First-principles data

Cleavage on the (10-14) plane of Al2O3 (space group R-3c, rhombohedral) (corundum-type structure, a cut that shares one atomic plane's atoms between the two sides, with O outermost on both sides) was studied in r²SCAN (remark: this cut was chosen for its relaxed work, and a flat one may break fewer bonds), where its decohesion energy without relaxation at a separation of 0.15 Å beyond the equilibrium interplanar spacing equals 0.240 J/m², its decohesion energy without relaxation at a separation of 0.3 Å beyond the equilibrium interplanar spacing equals 0.784 J/m², its decohesion energy without relaxation at a separation of 0.45 Å beyond the equilibrium interplanar spacing equals 1.453 J/m², its decohesion energy without relaxation at a separation of 0.49 Å beyond the equilibrium interplanar spacing equals 1.638 J/m², its decohesion energy without relaxation at a separation of 0.6 Å beyond the equilibrium interplanar spacing equals 2.144 J/m² and its decohesion energy without relaxation at a separation of 0.8 Å beyond the equilibrium interplanar spacing equals 3.009 J/m².
Within r²SCAN, cleavage on the (110) plane of HfC (space group Fm-3m) (cut between atomic planes 1.64 Å apart, with Hf and C outermost on both sides) is found to have a decohesion energy without relaxation at a separation of 0.15 Å beyond the equilibrium interplanar spacing of 0.207 J/m², a decohesion energy without relaxation at a separation of 0.3 Å beyond the equilibrium interplanar spacing of 0.717 J/m², a decohesion energy without relaxation at a separation of 0.45 Å beyond the equilibrium interplanar spacing of 1.395 J/m², a decohesion energy without relaxation at a separation of 0.6 Å beyond the equilibrium interplanar spacing of 2.142 J/m², a decohesion energy without relaxation at a separation of 0.8 Å beyond the equilibrium interplanar spacing of 3.141 J/m² and a decohesion energy without relaxation at a separation of 1.05 Å beyond the equilibrium interplanar spacing of 4.286 J/m².
Within r²SCAN, cleavage through a sheet of interstitial B in the (001) plane of MoSi2 (space group I4/mmm, tetragonal) (C11b structure with 2.44 B atoms per nm² (equivalently 1 per 4 2D primitive cells), neutral cell, separation between planes 1.33 Å apart, both cleavage faces terminated by Si) is found to have a decohesion energy without relaxation at a separation of 0.25 Å beyond the equilibrium interplanar spacing of 0.365 J/m², a decohesion energy without relaxation at a separation of 0.45 Å beyond the equilibrium interplanar spacing of 0.949 J/m², a decohesion energy without relaxation at a separation of 0.53 Å beyond the equilibrium interplanar spacing of 1.205 J/m², a decohesion energy without relaxation at a separation of 0.65 Å beyond the equilibrium interplanar spacing of 1.589 J/m², a decohesion energy without relaxation at a separation of 0.9 Å beyond the equilibrium interplanar spacing of 2.323 J/m² and a decohesion energy without relaxation at a separation of 1.4 Å beyond the equilibrium interplanar spacing of 3.327 J/m².
Cleavage through a sheet of interstitial B in the (111) plane of Ir (space group Fm-3m, cubic) (1 B per 4 primitive in-plane unit cells (planar density 3.91 × 10¹⁴ cm⁻²), electrically neutral cell, fracture plane between layers initially 2.22 Å apart) was studied in r²SCAN, where its decohesion energy without relaxation at a separation of 0.25 Å beyond the equilibrium interplanar spacing equals 0.469 J/m², its decohesion energy without relaxation at a separation of 0.45 Å beyond the equilibrium interplanar spacing equals 1.150 J/m², its decohesion energy without relaxation at a separation of 0.65 Å beyond the equilibrium interplanar spacing equals 1.855 J/m², its decohesion energy without relaxation at a separation of 0.9 Å beyond the equilibrium interplanar spacing equals 2.621 J/m², its decohesion energy without relaxation at a separation of 1.4 Å beyond the equilibrium interplanar spacing equals 3.622 J/m² and its decohesion energy without relaxation at a separation of 2.2 Å beyond the equilibrium interplanar spacing equals 4.255 J/m².
Within r²SCAN, cleavage on the (010) plane of TiSi2 (space group Cmcm, orthorhombic) (C49-type cell (a < c < b), separation between atomic layers spaced 1.57 Å, both cleaved surfaces exposing Si) is found to have a decohesion energy without relaxation at a separation of 1.05 Å beyond the equilibrium interplanar spacing of 2.393 J/m², a decohesion energy without relaxation at a separation of 1.4 Å beyond the equilibrium interplanar spacing of 2.963 J/m², a decohesion energy without relaxation at a separation of 1.9 Å beyond the equilibrium interplanar spacing of 3.354 J/m², a decohesion energy without relaxation at a separation of 2.6 Å beyond the equilibrium interplanar spacing of 3.566 J/m², a decohesion energy without relaxation at a separation of 3.6 Å beyond the equilibrium interplanar spacing of 3.659 J/m² and an energy per unit area to pull the two halves far apart without relaxation of 3.700 J/m².
Within r²SCAN, cleavage on the (110) plane of CuPd (space group Pm-3m, cubic) (both surfaces Cu–Pd terminated, initial interplanar distance 2.11 Å at the cleavage plane) is found to have a decohesion energy without relaxation at a separation of 0.15 Å beyond the equilibrium interplanar spacing of 0.111 J/m², a decohesion energy without relaxation at a separation of 0.3 Å beyond the equilibrium interplanar spacing of 0.371 J/m², a decohesion energy without relaxation at a separation of 0.45 Å beyond the equilibrium interplanar spacing of 0.700 J/m², a decohesion energy without relaxation at a separation of 0.5 Å beyond the equilibrium interplanar spacing of 0.816 J/m², a decohesion energy without relaxation at a separation of 0.6 Å beyond the equilibrium interplanar spacing of 1.047 J/m² and a decohesion energy without relaxation at a separation of 0.8 Å beyond the equilibrium interplanar spacing of 1.491 J/m².
Within r²SCAN, cleavage through a sheet of interstitial H in the (110) plane of InP (space group F-43m, cubic) (H sheet, 2.03 per nm² or 1 per 2 primitive cells of the plane, charge-balanced cell, separation between atomic planes 2.09 Å apart, outermost atoms In and P on either side) is found to have a decohesion energy without relaxation at a separation of 2.2 Å beyond the equilibrium interplanar spacing of 1.768 J/m² and an energy per unit area to pull the two halves far apart without relaxation of 1.956 J/m².
Within r²SCAN, cleavage through a sheet of S on N sites in the (10-10) plane of TaN (space group P-6m2, hexagonal) (WC prototype, S coverage 2.95 nm⁻², i.e. 1 S per 4 primitive in-plane cells, charge-neutral supercell, cut through an interplanar gap of 1.70 Å, one face N-terminated and the other Ta-terminated) (remark: r2SCAN probably overstates the clean faces' magnetism) is found to have a decohesion energy without relaxation at a separation of 0.25 Å beyond the equilibrium interplanar spacing of 0.644 J/m², a decohesion energy without relaxation at a separation of 0.45 Å beyond the equilibrium interplanar spacing of 1.679 J/m², a decohesion energy without relaxation at a separation of 0.55 Å beyond the equilibrium interplanar spacing of 2.250 J/m², a decohesion energy without relaxation at a separation of 0.65 Å beyond the equilibrium interplanar spacing of 2.822 J/m², a decohesion energy without relaxation at a separation of 0.9 Å beyond the equilibrium interplanar spacing of 4.100 J/m² and a decohesion energy without relaxation at a separation of 1.4 Å beyond the equilibrium interplanar spacing of 5.224 J/m².
Cleavage on the (110) plane of RuTi (space group Pm-3m, cubic) (both surfaces Ru–Ti terminated, initial interplanar distance 2.17 Å at the cleavage plane) was studied in r²SCAN, where its decohesion energy without relaxation at a separation of 1.4 Å beyond the equilibrium interplanar spacing equals 3.999 J/m², its decohesion energy without relaxation at a separation of 1.9 Å beyond the equilibrium interplanar spacing equals 4.883 J/m², its decohesion energy without relaxation at a separation of 2.6 Å beyond the equilibrium interplanar spacing equals 5.505 J/m², its decohesion energy without relaxation at a separation of 3.6 Å beyond the equilibrium interplanar spacing equals 5.801 J/m² and its energy per unit area to pull the two halves far apart without relaxation equals 5.888 J/m².
Cleavage through a sheet of interstitial H in the (10-10) plane of Si3N4 (space group P63/m, hexagonal) (β-Si3N4 structure, H areal density 9.06 nm⁻² (2 per primitive 2D cell), charge-neutral cell, cleaved at an interlayer spacing of 1.24 Å, both surfaces Si-terminated) was studied in r²SCAN (remark: the guest affects this cut only indirectly), where its decohesion energy without relaxation at a separation of 0.25 Å beyond the equilibrium interplanar spacing equals 0.760 J/m², its decohesion energy without relaxation at a separation of 0.45 Å beyond the equilibrium interplanar spacing equals 1.844 J/m², its decohesion energy without relaxation at a separation of 0.65 Å beyond the equilibrium interplanar spacing equals 2.950 J/m², its decohesion energy without relaxation at a separation of 0.9 Å beyond the equilibrium interplanar spacing equals 4.178 J/m², its decohesion energy without relaxation at a separation of 1.4 Å beyond the equilibrium interplanar spacing equals 5.910 J/m² and its decohesion energy without relaxation at a separation of 2.2 Å beyond the equilibrium interplanar spacing equals 6.659 J/m².
Cleavage through a sheet of In on Cu sites in the (111) plane of Cu (space group Fm-3m, cubic) (18.09 In atoms/nm² (1 per primitive in-plane cell), charge-neutral supercell, cleaved between atomic layers 2.06 Å apart) was studied in r²SCAN, where its decohesion energy without relaxation at a separation of 0.25 Å beyond the equilibrium interplanar spacing equals 0.101 J/m², its decohesion energy without relaxation at a separation of 0.38 Å beyond the equilibrium interplanar spacing equals 0.193 J/m², its decohesion energy without relaxation at a separation of 0.45 Å beyond the equilibrium interplanar spacing equals 0.244 J/m², its decohesion energy without relaxation at a separation of 0.65 Å beyond the equilibrium interplanar spacing equals 0.378 J/m², its decohesion energy without relaxation at a separation of 0.9 Å beyond the equilibrium interplanar spacing equals 0.522 J/m² and its decohesion energy without relaxation at a separation of 1.4 Å beyond the equilibrium interplanar spacing equals 0.742 J/m².